InGaZnO4 with an amorphous structure, In atom (bonded to 6 O; 3.65 Å from the defect) at an O vacancy holding two H (charge 0; as two H on metals; the missing O was bonded to 3 In and 1 Zn; nearest metals In at 2.1 Å, In at 2.3 Å, Zn at 2.3 Å, In at 2.4 Å and Zn at 2.9 Å) | HSE06 on r2SCAN geometries (remark: such values missed their lab check, which had only other elements; a learned potential made the glass; includes a lasting rearrangement of the glass) | quadrupole coupling constant C_Q of ¹¹⁵In: -348 MHz